DFT results

The (210) surface of orthorhombic ZnGeN2 [Pna21] was studied in r2SCAN+rVV10, where its surface energy equals 2.17 J/m².
Within r2SCAN, the (210) surface of zinc-blende InSb [F-43m] is found to have a surface energy of 0.56 J/m².
Within r2SCAN, CaNiC(101) [P4₂/mmc] is found to have a surface energy of 1.37 J/m².
Within r2SCAN+rVV10, the (10-1) surface of TlHg2Cl5 [P21/m] is found to have a surface energy of 0.25 J/m².
RbIn₅Te₈(411) [I4̄m2] was studied in r2SCAN+rVV10 (remark: may be polar), where its surface energy equals 0.43 J/m².
Within r2SCAN+rVV10, the (0001) surface of Tl2Se [R-3m] is found to have a surface energy of 0.19 J/m².
Within r2SCAN, Zr₃W₄N₁₂(101) [P4/nbm] (remark: perhaps lowered by a distortion) is found to have a surface energy of 1.33 J/m².
Within r2SCAN, Sn₂SbTe₃(101̄0) [P3̄m1] is found to have a surface energy of 0.10 J/m².
BaNi₂P₄(121) [Immm] (no spin) was studied in r2SCAN, where its surface energy equals 0.65 J/m².
Within r2SCAN, Mg₃W₂Mo₃N₁₀(101) [Cmcm] is found to have a surface energy of 1.35 J/m².
BiIn₂S₄(210) [P4/nnc] was studied in r2SCAN+rVV10, where its surface energy equals 0.47 J/m².
Within PBEsol, the (10-10) surface of Cs2GeO3 [P63] is found to have a surface energy of 0.14 J/m².
Within r2SCAN, Hf₃Be₂C₄(010) [C2/c] is found to have a surface energy of 2.03 J/m².
Li₂BeSiO₄(101) [I4̄] was studied in r2SCAN (remark: may be polar), where its surface energy equals 1.46 J/m².
rock-salt VH(100) was studied in r2SCAN, where its surface energy equals 1.78 J/m².
Within r2SCAN+rVV10, the (100) surface of sulvanite Cu3VS4 [P-43m] is found to have a surface energy of 0.71 J/m².
Within r2SCAN+rVV10, Na₄CoGa₃O₈(011̄2) [R3̄m] (no spin) is found to have a surface energy of 0.97 J/m².
Within r2SCAN, GeSiC₂(110) [P4̄m2] is found to have a surface energy of 2.68 J/m².
Within r2SCAN+rVV10, CsSbCl₃(211) [Pm3̄m] is found to have a surface energy of 0.06 J/m².
cubic InP(331) [F4̄3m] was studied in r2SCAN+rVV10 (remark: may be polar), where its surface energy equals 1.11 J/m². Experiment gives InP (F-43m) a surface energy of 0.86 J/m² ((110) face, fracture surface energy).
TlLaSe₂(0001) [R3̄m] was studied in r2SCAN, where its surface energy equals 0.18 J/m².
Cu₁₅Zn₈GeS₂₄(112̄0) [P3m1] was studied in r2SCAN, where its surface energy equals 0.55 J/m².
Rb₄La₂BiSbF₁₆(010) [P1] was studied in PBEsol, where its surface energy equals 0.30 J/m².
The (011) surface of Rb2TlP7 [P1] was studied in r2SCAN+rVV10, where its surface energy equals 0.29 J/m².
Hf₃Ge(110) [P4₂/n] was studied in r2SCAN, where its surface energy equals 1.88 J/m².
L10 PtHg(201) was studied in r2SCAN, where its surface energy equals 0.86 J/m².
Within r2SCAN+U, CaYFeO₄(100) [Cmc2₁] is found to have a surface energy of 0.98 J/m².
Nb₂Zn₃Ga₃(111) [Fmmm] was studied in r2SCAN, where its surface energy equals 1.19 J/m².
Ta₃W₂Al(110) [P4/mmm] was studied in r2SCAN, where its surface energy equals 2.67 J/m².
Within r2SCAN+rVV10, Cs₂KBiF₆(110) [Fm3̄m] is found to have a surface energy of 0.35 J/m².
Y₅GeTe₄(110) [I4/m] was studied in r2SCAN+rVV10, where its surface energy equals 0.76 J/m².
Within r2SCAN, Li₂MgCrRe₂B₆P₁₂(100) [Cmc2₁] (no spin) (remark: may be polar) is found to have a surface energy of 1.89 J/m².